Calculated properties

Within WC, Nb<sub>2</sub>MnTe<sub>4</sub> (C2/m) (spin-parallel state) is found to have a largest atomic spin magnetic moment of 3.690 μB.